Relaxed structures from a DFT study of the reaction O-H* + SiH3Cl → O-SiH3* + HCl (first ligand exchange) on hydroxylated α-Al2O3(0001), with 15.3 bridging OH per nm²

They can include metastable forms, forms that only their symmetry keeps from distorting, and reference structures, such as a clean host or a free molecule. Many lattices were held, and may come from another functional. Learned potentials proposed many of the starting structures, and made any amorphous part.

A slab (49 Al, 23 H, 84 O and 1 Si atoms), relaxed in r2SCAN+rVV10 with the first 35 atoms held:
157
Lattice="12.5758 0 0 -6.2879 10.891 0 0 0 25" pbc="T T F"
Al 0.001 0 6
Al 8.085 1.556 6
Al 3.594 3.112 6
Al -0.897 4.668 6
Al 7.187 6.224 6
Al 2.696 7.78 6
Al -1.796 9.335 6
O 11.002 0.59 6.137
O 1.299 1.069 6.137
O 3.871 1.453 6.137
O 6.511 2.146 6.137
O 9.383 2.625 6.137
O -0.621 3.009 6.137
O 2.019 3.702 6.137
O 4.892 4.181 6.137
O 7.464 4.565 6.137
O -2.472 5.258 6.137
O 0.401 5.737 6.137
O 2.972 6.121 6.137
O 5.612 6.814 6.137
O -4.091 7.293 6.137
O -1.519 7.677 6.137
O 1.121 8.369 6.137
O 3.994 8.848 6.137
O 6.565 9.233 6.137
O -3.37 9.925 6.137
O -0.498 10.404 6.137
O 2.074 10.789 6.137
Al 5.391 1.038 7.002
Al 0.899 2.594 7.002
Al 8.984 4.149 7.002
Al 4.492 5.705 7.002
Al 0.001 7.261 7.002
Al -4.491 8.817 7.002
Al 3.594 10.373 7.002
Al 2.695 0.518 7.279
Al 10.78 2.074 7.279
Al 6.289 3.631 7.277
Al 1.798 5.187 7.279
Al -2.694 6.743 7.277
Al 5.389 8.299 7.28
Al 0.9 9.854 7.277
O 4.278 0.068 8.278
O 6.788 0.56 8.275
O 9.6 0.933 8.276
O -0.214 1.623 8.28
O 2.296 2.118 8.282
O 5.109 2.489 8.278
O 7.87 3.178 8.277
O 10.382 3.671 8.275
O 0.619 4.043 8.281
O 3.376 4.73 8.282
O 5.886 5.223 8.278
O 8.698 5.599 8.273
O -1.113 6.29 8.276
O 1.399 6.78 8.276
O 4.205 7.15 8.28
O 6.97 7.846 8.276
O -3.092 8.339 8.273
O -0.282 8.711 8.274
O 2.479 9.403 8.274
O 4.992 9.895 8.275
O -4.773 10.269 8.277
Al 8.089 1.554 9.149
Al 3.598 3.109 9.145
Al -0.896 4.667 9.144
Al 7.184 6.223 9.144
Al -1.793 9.334 9.145
Al 0.001 -0.001 9.155
Al 2.693 7.781 9.153
Al 5.394 1.037 9.606
Al 0.896 2.593 9.612
Al 8.979 4.15 9.603
Al 4.485 5.706 9.612
Al 0.004 7.262 9.604
Al -4.495 8.821 9.604
Al 3.593 10.371 9.608
O 8.308 7.187 10.448
O 3.806 8.738 10.45
O 8.361 0.124 10.457
O 11.188 0.479 10.463
O 1.112 0.965 10.466
O 3.866 1.675 10.453
O 6.698 2.038 10.461
O 9.196 2.522 10.461
O -0.624 3.233 10.461
O 2.203 3.595 10.495
O 4.695 4.073 10.477
O 7.464 4.793 10.456
O -2.291 5.147 10.456
O 0.207 5.627 10.457
O 2.961 6.319 10.473
O 5.8 6.702 10.459
O -1.515 7.901 10.456
O 1.313 8.254 10.453
O 6.564 9.461 10.456
O -3.181 9.811 10.458
O -0.679 10.298 10.461
Al 2.694 0.508 11.378
Al 10.779 2.068 11.384
Al 6.295 3.645 11.383
Al 1.773 5.185 11.394
Al -2.69 6.745 11.375
Al 5.393 8.304 11.399
Al 0.914 9.842 11.378
Al 12.551 0.013 11.732
Al 8.061 1.58 11.715
Al 3.583 3.109 11.706
Al -0.94 4.684 11.704
Al 7.188 6.261 11.703
Al 2.711 7.786 11.722
Al -1.811 9.352 11.709
O 5.13 2.668 12.546
O 6.944 0.441 12.612
H 4.842 0.581 12.619
O 9.599 1.105 12.562
O -0.428 1.54 12.627
O 2.46 1.982 12.605
O 7.652 3.105 12.622
O 10.521 3.554 12.601
O 0.588 4.23 12.59
O 6.034 5.15 12.582
O 8.715 5.767 12.556
O -1.32 6.213 12.613
H 4.521 6.453 12.644
O 1.541 6.673 12.565
H -0.575 6.84 12.606
O 4.241 7.38 12.595
O 6.791 7.778 12.598
O -2.936 8.223 12.596
H 7.536 8.403 12.623
O -0.272 8.879 12.566
O 2.278 9.31 12.609
O 5.119 9.781 12.58
H 3.046 9.91 12.647
O -4.762 10.431 12.556
O -2.212 10.872 12.618
H 0.326 2.155 12.657
H 8.409 3.718 12.657
O 3.168 4.605 12.691
H 7.37 0.143 13.421
H 2.853 1.669 13.425
H -1.653 3.268 13.427
H 6.371 4.895 13.445
H -2.546 7.938 13.426
H 5.362 9.412 13.433
H 9.775 1.352 13.47
H 5.413 2.677 13.459
H 0.643 4.586 13.481
H 8.869 6.041 13.46
H 1.674 6.588 13.511
H -0.125 9.181 13.463
H -4.6 10.65 13.474
Si 3.292 4.66 14.306
H 4.386 5.53 14.792
H 3.494 3.309 14.897
H 2.027 5.19 14.908
